DFT results

amorphous ternary oxide containing indium and zinc in a mole ratio of 1 to 3, Zn atom (with a share of the trapped electrons; neighbours O at 1.97, 2.19 and 2.20 Å; nearest metal Zn at 2.45 Å; 2.84 Å from the defect) at interstitial H (charge -1; as a hydroxyl; nearest metals Zn at 2.5 Å, Zn at 2.6 Å, Zn at 2.7 Å, Zn at 2.7 Å and Zn at 2.8 Å)
functional: r2SCAN
remark: such values missed their lab check; a learned potential made the glass; it may ionize in a larger cell; metals trap two of the electrons, and in HSE06 such forms are almost never as stable as charge +1; includes a lasting rearrangement of the glass
quadrupole coupling C_Q of ⁶⁷Zn: -29.9 MHz
field-gradient asymmetry η: 0.42

amorphous Ga-Zn oxide (Ga:Zn = 1:5), Zn atom (bonded to 4 O; 3.44 Å from the defect) at an O vacancy (charge +2; the missing O was bonded to 1 Ga and 3 Zn; nearest metals Zn at 2.3 Å, Zn at 2.4 Å, Zn at 2.5 Å, Ga at 3.1 Å and Zn at 3.4 Å)
functional: HSE06 on r2SCAN geometries
remark: such values missed their lab check; a learned potential made the glass; includes a lasting rearrangement of the glass
quadrupole coupling C_Q of ⁶⁷Zn: -22.9 MHz